## CaFeSc2Se6 [R-3]
r2SCAN results
mean atomic volume: 24.7 Å3/atom

## AgAlS2 [Pna2_1], under uniaxial strain of -1.5% in the [001] direction
r2SCAN+SOC results
conduction-band effective mass: 0.24 m_e